DFT results

formula  space group  case  expt.  theory  result
(101̄0)-oriented Cr₃NiSb₄ surface  P3̄m1, trigonal  10.3 Å thin film  -  DFT-LDA  workfunction 4.81 eV
CaY₂Se₄  P2/m, monoclinic  -  -  PET-OMat-S (machine-learned potential)  elastic Debye temperature θD 262.2 K
LaBr₂Cl  Pm, monoclinic  -  -  DFT (PBEsol)  unit-cell edge length a 7.637 angstrom; lattice constant b 4.401 angstrom; c 7.799 angstrom; mass density 4.837 g/cm^3; average distance from each atom to its closest neighbor 2.994 angstrom; β (conventional cell) 118.9 degrees
Cd₄Se₃S  P4̄3m, cubic  -  -  PET-OMAD-S+D3(BJ) (machine-learned potential)  V/N 26.4 Å^3/atom
MnBi2Se2Te2  R-3m  -  -  PBE+D3(BJ)  calculated bandgap 0.44 eV
(110)-oriented AgCuIn₄ surface  Cmme, orthorhombic  9.4 Å thin film  -  r2SCAN+SOC  electronic DOS in a window of about ±0.2 eV centered on the Fermi energy 0.397 states/eV per atom
rock-salt AgCl  Fm-3m  (001) surface, 22.2 Å film  AgCl (Fm-3m): ionisation energy 6 eV (photoemission threshold)  r2SCAN meta-GGA  IP 5.69 eV
LiAgCl2  I41/amd  K substituting for Ag, 1 in 8  -  SevenNet-l3i5 (machine-learned potential)  substitution energy -2.76 eV